Compound	Case	Functional	Remark	NQCC C_Q for ¹⁷O [MHz]
amorphous InGaZnO4 quenched at 3 K/ps	O atom (bonded to 1 In and 2 Zn at 1.87 to 2.09 Å), undefected host, quenched structure no. 5	r2SCAN with semicore states	such values missed their lab check; a learned potential made the glass	4.88